Computed values

Within MACE-MPA-0 (machine-learned potential), a neutral missing Ta atom in Mo2TaB6 (P6/mmm) (36-atom cell, from the pure elements) is found to have a formation energy E_f of 1.90 eV.

Within PBEsol+D3, a neutral missing In atom in In3SrNaP4 (P-43m) (36-atom cell, from the pure elements) (remark: doubtful: it includes the strain energy of another functional's geometry) is found to have a formation energy E_f of 3.33 eV.

Within DFT (PBEsol), neutral P on the As site (site 3 of 3) in ordered GaAs0.75P0.25 (Cm) (32-atom cell, from the pure elements) is found to have a formation energy E_f of -0.17 eV.

Neutral interstitial O in copper gallium sulfide (R-3m) (28-atom cell, from the pure elements) was studied in DFT (LDA) (remark: doubtful: it includes the strain energy of another functional's geometry), where its formation energy E_f equals -1.83 eV.

A neutral missing As atom (site 4 of 4) in ordered Ga0.75Al0.25As (P1) (under +1% of biaxial strain in the (001) plane ({311} on the underlying cubic axes), 32-atom cell, from the pure elements) was studied in PET-OMat-S (machine-learned potential), where its formation energy E_f equals 3.05 eV.

Neutral Sc on the Na site in ScNaNCl (R3m) (52-atom cell, from the pure elements) was studied in SevenNet-0 (machine-learned potential), where its formation energy E_f equals -1.41 eV.

Within vdW-DF-C09, a neutral native Te interstitial in Mo4S5SeTe2 (P3m1) (36-atom cell, from the pure elements) (remark: doubtful: it includes the strain energy of another functional's geometry) is found to have a formation energy E_f of 2.28 eV.

Within optB88-vdW, a neutral missing N atom (next to 6 Zr) in Zr2TiN3 (P-3m1) (24-atom cell, from the pure elements) (remark: doubtful: it includes the strain energy of another functional's geometry) is found to have a formation energy E_f of 3.76 eV.

Within DFT (r2SCAN), a neutral missing Ta atom (site 1 of 2) in Ta2TiHfSi8 (Pm) (24-atom cell, from the pure elements) is found to have a formation energy E_f of 1.23 eV.

Within DFT (PBE), a neutral Si vacancy in Ge2Si (I-4m2) (30-atom cell, Si-rich) is found to have a formation energy E_f of 2.58 eV.

A neutral Ta vacancy (next to 3 S and 3 Se) in Ta2Mo2SSe7 (P3m1) (36-atom cell, from the pure elements) was studied in rVV10 (remark: doubtful: it includes the strain energy of another functional's geometry), where its formation energy E_f equals 3.43 eV.

Within DFT (r2SCAN), a neutral missing Ga atom (site 1 of 2) in Al3Ga2ScN6 (Cm) (36-atom cell, from the pure elements) (remark: doubtful: it includes the strain energy of another functional's geometry) is found to have a formation energy E_f of 7.40 eV.

Neutral Zr on the Ba site in SnZrBa2O6 (Fm-3m) (40-atom cell, from the pure elements) was studied in SevenNet-0 (machine-learned potential), where its formation energy E_f equals 2.54 eV.

Within DFT (PBEsol), a neutral native Pb interstitial in PbGeSi14 (P-42m) (32-atom cell, from the pure elements) is found to have a formation energy E_f of 3.38 eV.

Within DFT (PBE), neutral interstitial H in GeSi11 (Pmm2) (24-atom cell, Si-rich) is found to have a formation energy E_f of 1.42 eV.

Neutral interstitial B in Hf3Ge2 (P4/mbm) (30-atom cell, Hf-rich) was studied in rev-vdW-DF2 (remark: doubtful: it includes the strain energy of another functional's geometry), where its formation energy E_f equals -0.32 eV.

Within DFT (PBEsol), a neutral missing In atom (site 2 of 3) in BiIn7 (P-6m2) (24-atom cell, In-rich) is found to have a formation energy E_f of 0.40 eV.

A neutral missing Ge atom (10-fold site) in molybdenum digermanide (Pnma) (24-atom cell, Mo-rich) was studied in MACE-MPA-0 (machine-learned potential), where its formation energy E_f equals 1.79 eV.

Within PET-OMat-S+D3(BJ) (machine-learned potential), neutral W on the Mo site (site 1 of 2) in ordered W0.25Mo0.75Se2 (P-6m2) (48-atom cell, from the pure elements) is found to have a formation energy E_f of 0.39 eV.

Within DFT (PBE), a neutral missing Sb atom (next to 3 Ga and 1 In) in Ga2InSb3 (P3m1) (24-atom cell, from the pure elements) is found to have a formation energy E_f of 2.19 eV.

A neutral missing Si atom (next to 1 Ge and 3 Si) in ordered Si0.875Ge0.125 (P-43m) (32-atom cell, Ge-rich) was studied in DFT (PBE), where its formation energy E_f equals 3.46 eV.

Within DFT (LDA), neutral Cd on the Zn site (site 2 of 3) in Zn3CdMgSe5 (Imm2) (30-atom cell, from the pure elements) (remark: doubtful: it includes the strain energy of another functional's geometry) is found to have a formation energy E_f of 0.16 eV.

Within DFT (LDA), a neutral native P interstitial in Sn2PbZn3P6 (P-4m2) (24-atom cell, from the pure elements) (remark: doubtful: it includes the strain energy of another functional's geometry) is found to have a formation energy E_f of 1.31 eV.

Within DFT (r2SCAN), a neutral missing Cr atom in CrCS (Pmn21) (24-atom cell, from the pure elements) (remark: doubtful: it includes the strain energy of another functional's geometry) is found to have a formation energy E_f of 1.28 eV.

Neutral Cu on the Y site in CuY (Pm-3m) (32-atom cell, Y-rich) was studied in DFT (PBE) (remark: doubtful: it includes the strain energy of another functional's geometry), where its formation energy E_f equals 1.86 eV.

Neutral interstitial O in ordered Ge0.25Si0.75 (P-4m2) (32-atom cell, Ge-rich) was studied in DFT (PBEsol) (remark: doubtful), where its formation energy E_f equals -2.54 eV.

Within PET-OMat-S+D3(BJ) (machine-learned potential), a neutral missing S atom (site 5 of 6) in Mo3WS6Se2 (P3m1) (36-atom cell, from the pure elements) is found to have a formation energy E_f of 3.42 eV.

Within PET-OMat-S (machine-learned potential), a neutral missing As atom (site 2 of 3) in Al2In3P2As3 (Cm) (30-atom cell, from the pure elements) is found to have a formation energy E_f of 3.43 eV.

Within PET-OMAD-S (machine-learned potential), a neutral missing W atom (next to 1 Se, 5 Te and 2 W) in Mo2W2SeTe7 (Pm) (24-atom cell, from the pure elements) (remark: doubtful: it includes the strain energy of another functional's geometry) is found to have a formation energy E_f of 1.40 eV.

Neutral S on the Se site (next to 3 W) in MoW3S6Se2 (Cm) (36-atom cell, from the pure elements) was studied in DFT (LDA) (remark: doubtful: it includes the strain energy of another functional's geometry), where its formation energy E_f equals -0.62 eV.

Within optB88-vdW, a neutral Mg vacancy (site 2 of 3) in Mg3CdZn2Se6 (P3m1) (36-atom cell, from the pure elements) (remark: doubtful: it includes the strain energy of another functional's geometry) is found to have a formation energy E_f of 4.84 eV.

A neutral Ge vacancy (site 2 of 3) in Ge7Si (R3) (32-atom cell, Si-rich) was studied in DFT (LDA), where its formation energy E_f equals 1.22 eV.